Simulation summary

- Ru (space group P63/mmc), C-O pair (interstitial C and interstitial O), pair at 2.46 Å in a cell of 96 lattice sites, bridged by 2 host atoms, 6 Ru in the first shell of C, 4 in that of O: r²SCAN (remark: not checked against measurements; may not be converged with the cell's size) binding energy (positive if they attract) -0.257 eV
- Cu (space group Fm-3m), W-W pair (W on Cu's site), 108-site supercell: PBEsol on rescaled r2SCAN geometries (remark: the same calculation in r2SCAN missed its lab check on indium's pairs in Cu and Ag; the interaction reaches far, so further shells and periodic images may matter) binding energy (of the most stable configuration found, positive if they attract) 0.994 eV